FeC$_2$N$_2$Te$_2$ in C2/m, #12, 2D sheet, 1 monolayer / HSE / ionization energy 5.04 eV
(010) SnGeO$_4$ surface in Cmmm, #65, thickness t = 9.8 Å / PBE0@PBE / ionization energy 8.90 eV
(001) Mg$_3$Zn$_2$O$_5$ surface in Immm, #71, thickness t = 15.1 Å / PBE0@PBE / ionization energy 7.56 eV
(010) SnGeS$_2$ surface in Cm, #8, thickness t = 7.9 Å / GGA-PBE / ionization energy 4.77 eV